DFT results

Task: estimate the PBE result for scandium indium oxide (ScIn₃O₆) (Cm).
Answer: calculated smallest direct gap 1.965 eV

Task: estimate the r2SCAN result for CSi₃O₈ (Fmm2).
Answer: calculated smallest direct gap 5.965 eV

Q: What does GLLB-SC give for tin silicide (Sn₃Si₇) (Imm2)?
A: The calculated smallest direct gap is 0.764 eV.

Q: What does r2SCAN give for Zr2TiGeO8 (Cm) (-2.4% biaxial strain in the (010) plane)?
A: The calculated smallest direct gap is 3.575 eV.

Q: What does WC give for a sheet of PtSSe?
A: The calculated smallest direct gap is 1.626 eV.

Q: What does PBE give for scandium copper gallium oxide (ScCu₂GaO₄) (P3̄m1) (lattice fixed to that of ScCu₂InO₄)?
A: The calculated smallest direct gap is 0.718 eV.

Task: estimate the HSEsol result for 2H delafossite CuInO₂.
Answer: calculated smallest direct gap 2.640 eV

Task: estimate the HSE06 result for sulvanite Cu3VS4 (P-43m).
Answer: calculated smallest direct gap 2.397 eV

Q: What does PBE give for yttrium scandium gallium nitride (YSc₂GaN₄) (C2/m) (uniaxial strain ε = -3.6% along [001])?
A: The calculated smallest direct gap is 0.230 eV.

Q: What does GW (G₀W₀@LDA) give for AlSb (F-43m)?
A: The calculated smallest direct gap is 1.955 eV.
In the lab, it shows a smallest direct gap of 2.2 eV (zincblende, 300 K).

Q: What does LDA give for magnesium cadmium zinc sulfide (MgCdZn₂S₄) (P3m1) (ε_biax = +1% in the (0001) plane, all other strains zero)?
A: The calculated smallest direct gap is 1.603 eV.

Q: What does PBE give for B1 NaH (ε_biax = +1% in the (001) plane, all other strains zero)?
A: The calculated smallest direct gap is 4.622 eV.